First-principles data

* Zr2RhIrAs2 (Pm): DFT-r2SCAN elastic constant (C46) 10.3 GPa
* Au₃Sn₂Bi₂ (C2/m): r²SCAN+rVV10 elastic constant (C46) 2.3 GPa
* LiPrW2O8 (P-1): DFT-r2SCAN elastic constant (C45) 11.0 GPa, elastic constant (C46) -2.1 GPa, elastic constant (C56) 3.7 GPa
* Sc₂NiSi₂ (C2/m): DFT-r2SCAN elastic constant (C11) 213 GPa, elastic constant (C12) 83.2 GPa, elastic constant (C13) 76.1 GPa, elastic constant (C22) 229 GPa, elastic constant (C23) 70.7 GPa, elastic constant (C33) 221 GPa
* AgAuZn₆ (P6̄m2): DFT-r2SCAN elastic constant (C11) 156 GPa, elastic constant (C12) 79.6 GPa, elastic constant (C13) 86.9 GPa, elastic constant (C33) 178 GPa, elastic constant (C44) 47.7 GPa
* NiIr₂O₆ (P4₂/mnm): r²SCAN+U elastic constant (C11) 282 GPa, elastic constant (C12) 218 GPa, elastic constant (C13) 169 GPa, elastic constant (C33) 508 GPa, elastic constant (C44) 113 GPa, elastic constant (C66) 201 GPa
* C₁₂H₂₈N₆NiO₆ (P1̄): r²SCAN+rVV10 elastic constant (C44) 11.4 GPa, elastic constant (C55) 7.6 GPa, elastic constant (C66) 5.6 GPa, elastic constant (C14) -1.5 GPa, elastic constant (C15) -1.8 GPa, elastic constant (C16) -1.7 GPa
* SbP5 (Cm): r²SCAN+rVV10 elastic constant (C11) 43.4 GPa, elastic constant (C12) 34.5 GPa, elastic constant (C13) 4.6 GPa, elastic constant (C22) 158 GPa, elastic constant (C23) 9.2 GPa, elastic constant (C33) 15.5 GPa
* LaZn3Ge (Cmcm): DFT-r2SCAN elastic constant (C44) 66.2 GPa, elastic constant (C55) 59.6 GPa, elastic constant (C66) 67.0 GPa
* TiAu₃ (Pmmn): DFT-r2SCAN elastic constant (C11) 258 GPa, elastic constant (C12) 113 GPa, elastic constant (C13) 106 GPa, elastic constant (C22) 215 GPa, elastic constant (C23) 138 GPa, elastic constant (C33) 259 GPa
* Ca2NbMoO6 (P21/c): r²SCAN+U elastic constant (C44) 85.2 GPa, elastic constant (C55) 70.9 GPa, elastic constant (C66) 111 GPa, elastic constant (C15) 4.1 GPa, elastic constant (C25) 10.0 GPa, elastic constant (C35) -20.4 GPa
* WCoNi₄ (C2/m): DFT-r2SCAN elastic constant (C44) 83.7 GPa, elastic constant (C55) 87.9 GPa, elastic constant (C66) 126 GPa, elastic constant (C15) 39.4 GPa, elastic constant (C25) -45.9 GPa, elastic constant (C35) -9.6 GPa